Computed values

Within DFT (r2SCAN), ZnIn2PbAs4 in I-42m (remark: without LO-TO splitting) is found to have a highest-frequency Γ mode without LO–TO splitting of 227 cm⁻¹.
Within DFT-PBEsol, LaLuMn2Al6 in Fm-3m (remark: without LO-TO splitting) is found to have a highest-frequency Γ mode without LO–TO splitting of 522 cm⁻¹.